DFT results

HSE06 run on near-interfacial O_i defect in an a-HfO₂/a-In₂O₃ stack, 2.9 Å into amorphous In₂O₃ from interface 2, bonded to 1 Hf + 2 In at charge +1 and to 4 In at charge -2 (remark: one site in one model; its depth differs with its charge; this method missed its lab check) finished: Fermi contact coupling of 17O at the atom carrying the most spin, charge state -1 = -72.9 MHz